First-principles data

elementary step SiI2* → SiI* + I* on the Ni-terminated (100) surface of δ-Ni2Si (axes b < a < c) by harmonic transition-state theory on rev-vdW-DF2 (remark: this method missed its lab check on barriers; the saddle has no imaginary mode on a rigid slab) => log10 γ at 300 °C, γ = reaction probability per gas-surface collision 0.0
gas-phase dissociation ZnMe(OSiH3) → ZnMe + SiH3O by PBE0-D3(BJ)//ωB97X-D3(BJ) (remark: not checked against measurements) => ΔE_diss(0 K) 4.49 eV
gas-phase reaction SiBr2(CH3)2 → SiBr(CH2)(CH3) + HBr by CCSD(T)//PBE0-D3(BJ) (remark: the same calculation in ωB97M-V missed its lab check on main-group barriers; the saddle lies below the separated products) => activation enthalpy at 298 K (one step) 315.6 kJ mol⁻¹
HfCl4/Si(100)-(2×1)-H (one H bonded to each dimer atom), non-dissociative adsorption, θ = 0.85 nm⁻² by r²SCAN+rVV10 (remark: not checked against measurements) => adsorbate binding energy Eb (more negative = stronger binding) -0.46 eV
aqueous reaction H2O + H16OSi10 (SMILES O[SiH]1[SiH]2[SiH2][SiH]3[SiH2][SiH]([SiH2]2)[SiH2][SiH]1[SiH2]3) → H16O2Si10 (SMILES O[Si]1(O)[SiH]2[SiH2][SiH]3[SiH2][SiH]([SiH2]2)[SiH2][SiH]1[SiH2]3) + H2, 1 molar in pure water, molecules treated as undissociated, explicit solvent omitted by DLPNO-CCSD(T)/CBS//B3LYP-D4 plus ωB97M-V/SMD solvation (remark: checked against only a few measurements) => ΔG_rxn at 25 °C -71.5 kJ mol⁻¹
gas-phase reaction Mo(NEtMe)6 → Mo(NEtMe)5 + NEtMe by a collision-limit estimate on ωB97M(2)//PBE0-D3(BJ) (remark: not checked against measurements; the functionals disagree widely) => upper bound on log10(k∞/s⁻¹) at 200 °C 2.6, upper bound on log10(k∞/s⁻¹) at 300 °C 6.0, upper bound on log10(k∞/s⁻¹) at 400 °C 8.4
O(2×2)/Ru(0001) surface with hcp-site O at 1/4 ML coverage, surface O atom (bonded to 2 Ru, and to Hf of the adsorbate; 0.5 Å above the adsorbate-free surface's top heavy atom) beside intact adsorbed HfI4, θ = 0.99 nm⁻² by PBEsol ΔSCF on r²SCAN+rVV10 geometries (remark: its lab check passed, but had no case like this; partly dissociated, with a bond stretched by over 18%; a bond of the surface opens) => binding energy Eb of the oxygen 1s level with respect to the Fermi energy after calibration to one experimental line 530.26 eV
amorphous In-Ga-Zn oxide (In:Ga:Zn = 1:3:2), O atom (bonded to 1 In and 2 Ga; 2.82 Å from the defect) at interstitial H (charge -1; as H on metal; nearest metals Zn at 1.8 Å, In at 1.9 Å, Ga at 2.7 Å, In at 3.2 Å and Ga at 3.2 Å) by DFT (r2SCAN) (remark: not checked against measurements; a learned potential made the glass; usually not the lowest form at this charge; without the cell's charged background, about 0.2 eV higher per unit of positive charge; with the core hole its sign may differ) => initial-state oxygen 1s core-electron binding energy minus its mean value in the film without defects -0.01 eV, initial-state contribution to the O 1s binding energy shift, referenced to the same atom with no defect present -0.25 eV